First-principles data

CsV5Se8 [C2/m] by r2SCAN+rVV10 -> net magnetic moment μ 0.71 μB per atom